| formula | symmetry | case | theory | work function [eV] |
|---|---|---|---|---|
| Y2Sc2Ge2N | I4/mmm, tetragonal | (100)-oriented surface, 6.4 Å thin film | r²SCAN | 3.41 |